{"compound": "(CH₃)₃CNH₂* → CH₃C(CH₂)(CH₃)NH₂* + H* on Mo(110) precovered with 3.6 PF₃/nm²", "system": "1.12 nm² of surface per periodic cell", "method": "harmonic transition-state theory on r²SCAN+rVV10//rev-vdW-DF2", "remark": "the same calculation in rev-vdW-DF2 missed its lab check on clean surfaces' barriers; may be too fast, as any rise to the separated fragments isn't counted", "log10 k_fwd (s⁻¹) at 200 °C": 7.7, "log10 k_fwd (s⁻¹) at 300 °C": 8.5, "log10 k_fwd (s⁻¹) at 400 °C": 9.2}
{"compound": "decomposition of surface-bound NH₃ to surface-bound NH₂ and H on Ru(101̄5) with 8.9 coadsorbed O atoms per nm²", "system": "1.35 nm² of surface per periodic cell", "method": "harmonic transition-state theory on rev-vdW-DF2", "remark": "this method missed its lab check on clean surfaces' barriers; the layer rearranges into a higher form than its reference, and a lower one may exist; the barrier may be too high, as the path starts above the reactants' lowest state; the search may have missed a lower arrangement of the layer", "log10 k_fwd (s⁻¹) at 200 °C": -3.6, "log10 k_fwd (s⁻¹) at 300 °C": -0.7, "log10 k_fwd (s⁻¹) at 400 °C": 1.4, "log10 of the backward rate constant in site⁻¹ s⁻¹ at 300 °C and unit coverages": 3.7}